Computed values

Within DFT-HSE06, N on S's site next to Ta on Mo's site in 2H-MoS2 (P63/mmc) (2H polytype, at the measured lattice, charge -1, Cs symmetry) is found to have an average distance between the defect N atom and 2 neighboring Mo atoms of 2.001 angstrom.